Pb$_{8}$S$_{5}$Se$_{3}$ (Pm, monoclinic), neutral Se monovacancy ($\mathrm{V_{Se}}$) (site 3 of 3), vs. pure elements, 32 atoms/cell | WC (remark: doubtful: it includes the strain energy of another functional's geometry) | E$_{f}$: 2.58 eV
Ti$_{4}$MoSi$_{3}$ (Cmmm, orthorhombic), neutral H interstitial defect ($\mathrm{H_{i}}$), vs. pure elements, 32 atoms/cell | HSE06 hybrid DFT (remark: doubtful: it includes the strain energy of another functional's geometry) | E$_{f}$: -0.47 eV
GaAl$_{6}$N$_{3}$P$_{4}$ (R3m, rhombohedral), neutral N monovacancy ($\mathrm{V_{N}}$) (next to 3 Al and 1 Ga), vs. pure elements, 42 atoms/cell | MACE-MPA-0 (machine-learned potential) | E$_{f}$: 2.59 eV
Zr$_{2}$N$_{2}$O (I4/mmm, tetragonal), neutral N interstitial ($\mathrm{N_{i}}$), vs. pure elements, 25 atoms/cell | GGA-PBEsol | E$_{f}$: 2.54 eV